1. cubic diamond (C), point defect Nb_C, charge -1, spin 1, about Td symmetry, nucleus: C with 4 C at 1.52 to 1.55 Å, 3.94 Å from the atom with the most spin, mean of 12 alike: PBEsol on HSE06 geometries isotropic HFCC for ¹³C 0.72 MHz, axial component b of the carbon-13 hyperfine tensor (A∥ = a + 2b) 0.44 MHz, spin density integrated over the atom's Voronoi cell 0.005 electrons
2. beta-SiC, nearest-neighbor B_C–V_C pair, 3C polytype, charge 0, spin 1/2, about Cs symmetry, nucleus: C with 4 Si at 1.86 to 1.89 Å, 3.72 Å from the atom with the most spin, mean of 2 alike: PBEsol on HSE06 geometries (remark: not a gapped ground state in this method) isotropic HFCC for ¹³C 10.2 MHz, axial component b of the carbon-13 hyperfine tensor (A∥ = a + 2b) 1.37 MHz, spin density integrated over the atom's Voronoi cell 0.015 electrons